DFT results

ordered Ta0.5Nb0.5N, (10-10)-oriented film, thickness ≈ 10 Å by DFT-PBE => DOS within ~0.2 eV of E_F 0.407 states/eV per atom
Mn3Sn (P63/mmc) by vdW-DF-C09 (remark: doubtful) => DOS within ~0.2 eV of E_F 1.073 states/eV per atom, spin polarization near E_F 30.41 %
IrPtSi2, (100)-oriented film, thickness: approx. 7 Å, indexing: ordered cell by DFT-PBEsol => DOS within ~0.2 eV of E_F 0.470 states/eV per atom
CuAu-type MgIn, (110) surface, 18.3 Å thick by DFT-PBEsol => DOS within ~0.2 eV of E_F 0.424 states/eV per atom
PdCoO2 delafossite, (11-20) surface, 8.4 Å thick by DFT-PBEsol => DOS within ~0.2 eV of E_F 0.478 states/eV per atom
CoPt2Cu (Pmmm), (110) surface, 6.5 Å thick by DFT-r2SCAN => DOS within ~0.2 eV of E_F 0.645 states/eV per atom, largest atomic spin magnetic moment 2.258 μ_B
PtGe2 (Pnnm), (001) surface, 5.8 Å film by DFT (LDA) (remark: doubtful) => DOS within ~0.2 eV of E_F 0.452 states/eV per atom
Ag3Sb (Pmmn) by PW91 => DOS within ~0.2 eV of E_F 0.223 states/eV per atom
CoFe, (100)-oriented film, thickness ≈ 8 Å by DFT-PBE => DOS within ~0.2 eV of E_F 1.058 states/eV per atom, largest atomic spin magnetic moment 2.900 μ_B
CdO, (001)-oriented film, thickness ≈ 7 Å by DFT-PBE (remark: doubtful) => DOS within ~0.2 eV of E_F 0.061 states/eV per atom
MoReS2Te2 (Cm), two-dimensional structure, 1 layer thick by PBE+D3(BJ) => DOS within ~0.2 eV of E_F 0.513 states/eV per atom
TiNbO4 (I-4m2), (100) surface, 5.9 Å thick by DFT-PBEsol => DOS within ~0.2 eV of E_F 0.372 states/eV per atom, spin polarization near E_F 28.95 %, largest atomic spin magnetic moment 0.116 μ_B
MoPtNi (Imm2) by DFT-r2SCAN => DOS within ~0.2 eV of E_F 0.625 states/eV per atom, mean Fermi speed 4.451 10⁵ m/s
RuIr (C2/m), (100) surface, 4.4 Å thick by revPBE => DOS within ~0.2 eV of E_F 1.498 states/eV per atom
δ′-Ti2N (I41/amd), (110) surface, 5.8 Å film by DFT-PBEsol => DOS within ~0.2 eV of E_F 0.973 states/eV per atom
LiZrTa (P63/mmc) by DFT-PBE => DOS within ~0.2 eV of E_F 1.487 states/eV per atom
NbBiCl (P3m1) by DFT-PBEsol => DOS within ~0.2 eV of E_F 0.562 states/eV per atom, mean Fermi speed 4.304 10⁵ m/s
Ag2Cd (Immm), (001) surface, 9.0 Å thick by optB88-vdW => DOS within ~0.2 eV of E_F 0.272 states/eV per atom
Mg2NiZnSn2 (R3m) by DFT-PBEsol => DOS within ~0.2 eV of E_F 0.376 states/eV per atom
MoCo (P4/mmm), (101) surface, 4.3 Å thick by DFT-PBEsol => DOS within ~0.2 eV of E_F 1.339 states/eV per atom
In6Al (C2/m), (100) surface, 17.5 Å film by DFT-r2SCAN => DOS within ~0.2 eV of E_F 0.383 states/eV per atom
VO2, (100)-oriented film, thickness ≈ 9 Å by RPBE => DOS within ~0.2 eV of E_F 0.398 states/eV per atom, spin polarization near E_F 99.18 %, largest atomic spin magnetic moment 1.357 μ_B
beta-NiAl, (110) surface, 18.2 Å thick by DFT-PBE => DOS within ~0.2 eV of E_F 0.457 states/eV per atom
MnPd2Li (Fm-3m) by DFT-PBEsol => DOS within ~0.2 eV of E_F 0.290 states/eV per atom, mean Fermi speed 6.465 10⁵ m/s, spin polarization near E_F -4.94 %, largest atomic spin magnetic moment 3.767 μ_B